Simulation summary

Ca2ScS3 [P-3m1], on the lattice of Ca2YS3 | WC | density of states within about 0.2 eV of the Fermi energy: 0.318 states/eV per atom
Nb2Ti3Mn [R-3m, rhombohedral] | r²SCAN+rVV10 | density of states within about 0.2 eV of the Fermi energy: 0.759 states/eV per atom
Ti3In [I4/mmm], +2% uniaxial strain along [001] | MACE-MPA-0 (machine-learned potential) | elastic strain energy: 2.155 meV/atom | tension-positive uniaxial stress: 1.985 GPa
La2TaNb3Ru6 [I4mm, tetragonal] | PET-OMat-S (machine-learned potential) | G_VRH: 51.83 GPa | VRH-averaged elastic modulus E: 138.9 GPa | frequency of the highest optical mode at Γ in the computed cell: 244.1 cm-1 | ν (Hill average): 0.340 | longitudinal acoustic velocity (polycrystalline average): 4.584 km s⁻¹ | vt (polycrystal): 2.259 km s⁻¹
GaAlB3N5 [R3m, rhombohedral] | r²SCAN | lowest zone-centre optic mode frequency (negative when imaginary): 133.0 cm-1 | average lattice thermal conductivity at room temperature: 42.98 W m⁻¹ K⁻¹ | κ_lat ⊥ c at room temperature: 54.51 W m⁻¹ K⁻¹ | average lattice thermal conductivity of the isotopically pure crystal at room temperature: 45.20 W m⁻¹ K⁻¹
Ba2ZrTiO6 [Fm-3m, cubic], +0.75% uniaxial deformation along [111] | MACE-MPA-0 (machine-learned potential) | elastic strain energy: 0.564 meV/atom | tension-positive uniaxial stress: 1.682 GPa
BaSrCu4 [P6/mmm] | rMS-RPBEl | density of states within about 0.2 eV of the Fermi energy: 0.444 states/eV per atom
LuNi2B2C [I4/mmm, tetragonal], +1% uniaxial deformation along [001] | GGA-PBEsol | out-of-plane (c-axis) ρλ product: 9.542 10⁻¹⁶ Ω m² | elastic strain energy: 0.814 meV/atom | tension-positive uniaxial stress: 2.632 GPa
Sc5Nb2O12 [C2/m, monoclinic] | MACE-MPA-0 (machine-learned potential) | V/N: 12.0 Å³/atom
Ba2TiNbO6 [Fm-3m, cubic], at a pressure of 4 GPa | r²SCAN | density of states within about 0.2 eV of the Fermi energy: 0.214 states/eV per atom
Mo2S2SeTe [P3m1, trigonal] | rVV10 | lowest zone-centre optic mode frequency (negative when imaginary): 23.53 cm-1
KTl2TaO4 [Cm] | TPSS | computed E_gap: 3.22 eV